Computed values

Crystal & System & Functional & Remark & Result \\
\hline
InGaZnO4 (amorphous, quench rate = 3 K/ps) & In atom (neighbours O at 2.15, 2.20, 2.27, 2.28, 2.32 and 2.42 Å; nearest metal Zn at 3.16 Å; 2.58 Å from the defect) at an O vacancy (charge +1; the missing O was bonded to 3 In and 1 Zn; nearest metals In at 2.1 Å, Zn at 2.2 Å, In at 2.6 Å, In at 3.1 Å and In at 3.3 Å) & HSE06 on r²SCAN geometries & a learned potential made the glass; it may ionize in a larger cell; this form is never the stable one in HSE06 & net s spin on the atom (in its PAW sphere) 0.021 electrons; net p spin on the atom (in its PAW sphere) 0.006 electrons; net d spin on the atom (in its PAW sphere) 0.001 electrons \\
amorphous Ga2O3 (a-Ga2O3) & Ga atom (neighbours O at 1.86, 1.86 and 1.92 Å; nearest metal Ga at 2.76 Å; 2.95 Å from the defect) with the most spin in its sphere at an O vacancy holding one H (charge 0; as H on metal; the missing O was bonded to 3 Ga; nearest metals Ga at 1.9 Å, Ga at 2.0 Å, Ga at 3.0 Å, Ga at 3.0 Å and Ga at 3.0 Å) & LAK on r²SCAN geometries & a learned potential made the glass; this form is never the stable one in HSE06 & net s spin on the atom (in its PAW sphere) 0.179 electrons; net p spin on the atom (in its PAW sphere) 0.118 electrons; net d spin on the atom (in its PAW sphere) 0.004 electrons \\
Ga-Zn-O in the amorphous phase (Ga:Zn at. ratio 1:1) & Ga atom (neighbours O at 1.83, 1.85, 1.89 and 1.92 Å; nearest metal Zn at 2.93 Å; 4.14 Å from the defect) at an O vacancy (charge +1; the missing O was bonded to 1 Ga and 2 Zn; nearest metals Zn at 1.7 Å, Ga at 1.9 Å, Zn at 2.1 Å, Ga at 3.1 Å and Ga at 3.4 Å) & LAK on r²SCAN geometries & a learned potential made the glass; this form is never the stable one in HSE06 & net s spin on the atom (in its PAW sphere) 0.003 electrons; net p spin on the atom (in its PAW sphere) 0.003 electrons; net d spin on the atom (in its PAW sphere) 0.001 electrons \\
amorphous In-Ga-Zn oxide (In:Ga:Zn = 1:1:2) & In atom (neighbours O at 2.11, 2.12, 2.13, 2.21 and 2.32 Å; nearest metal Zn at 3.10 Å; 2.49 Å from the defect) at an O vacancy (charge +1; the missing O was bonded to 2 In and 2 Zn; nearest metals Zn at 1.8 Å, In at 2.2 Å, In at 2.5 Å, Zn at 2.6 Å and Ga at 3.3 Å) & r2SCAN & a learned potential made the glass; this form is never the stable one in HSE06 & net s spin on the atom (in its PAW sphere) 0.013 electrons; net p spin on the atom (in its PAW sphere) 0.008 electrons; net d spin on the atom (in its PAW sphere) 0.005 electrons \\
amorphous In-Ga-Zn oxide (In:Ga:Zn = 1:3:6) & O atom (neighbours Zn at 1.90 Å (which has 4 O), Zn at 1.94 Å (4 O), Zn at 1.99 Å (4 O), Zn at 2.27 Å (4 O); 2.21 Å from the defect) at an O vacancy (charge +1; the missing O was bonded to 1 Ga and 3 Zn; nearest metals Zn at 1.7 Å, Zn at 2.0 Å, Zn at 2.6 Å, Ga at 2.7 Å and Ga at 3.4 Å) & r2SCAN & a learned potential made the glass; this form is never the stable one in HSE06 & net s spin on the atom (in its PAW sphere) 0.008 electrons; net p spin on the atom (in its PAW sphere) 0.039 electrons \\
amorphous InGaZnO_x (In/Ga/Zn molar ratio 1/3/2) & Ga atom (neighbours O at 1.82, 1.85 and 1.86 Å; nearest metal Ga at 3.04 Å; 1.83 Å from the defect) with the most spin in its sphere at an O vacancy holding one H (charge 0; as H on metal; the missing O was bonded to 1 Ga and 3 Zn; nearest metals Zn at 1.4 Å, Ga at 1.8 Å, Ga at 3.2 Å, Zn at 3.4 Å and Ga at 3.6 Å) & r2SCAN & a learned potential made the glass; this form is never the stable one in HSE06 & net s spin on the atom (in its PAW sphere) 0.083 electrons; net p spin on the atom (in its PAW sphere) 0.103 electrons; net d spin on the atom (in its PAW sphere) 0.007 electrons \\
Ga-Zn-O in the amorphous phase (Ga:Zn at. ratio 1:2) & Zn atom (neighbours O at 1.93, 1.95 and 2.00 Å; H at 1.69 Å; nearest metal Zn at 3.02 Å; 1.69 Å from the defect) at interstitial H (charge 0; as H on metal; nearest metals Zn at 1.6 Å, Zn at 1.7 Å, Ga at 2.6 Å, Zn at 2.7 Å and Zn at 2.9 Å) & HSE06 on r²SCAN geometries & a learned potential made the glass; the structure isn't a minimum in HSE06; this form is never the stable one in HSE06 & net s spin on the atom (in its PAW sphere) -0.005 electrons; net p spin on the atom (in its PAW sphere) 0.003 electrons; net d spin on the atom (in its PAW sphere) 0.041 electrons \\
amorphous InGaZnO_x (In/Ga/Zn molar ratio 3/1/2) & In atom (neighbours O at 2.08, 2.09, 2.11, 2.12 and 2.25 Å; nearest metal Ga at 3.12 Å; 4.31 Å from the defect) at an O vacancy (charge +1; the missing O was bonded to 1 In, 2 Ga and 1 Zn; nearest metals In at 1.8 Å, Ga at 2.1 Å, Zn at 2.1 Å, Ga at 2.2 Å and In at 3.8 Å) & HSE06 on r²SCAN geometries & a learned potential made the glass; it may ionize in a larger cell; this form is never the stable one in HSE06 & net s spin on the atom (in its PAW sphere) 0.004 electrons; net p spin on the atom (in its PAW sphere) 0.001 electrons; net d spin on the atom (in its PAW sphere) 0.000 electrons \\